Simulation summary

According to rev-vdW-DF2, PH₃/Ni(100), clean surface (adsorbed without dissociation, 1.04/nm²) (remark: at best metastable, as a reacted form is lower in r2SCAN+rVV10) has a shortest adsorbate–surface P–Ni distance of 2.12 angstrom.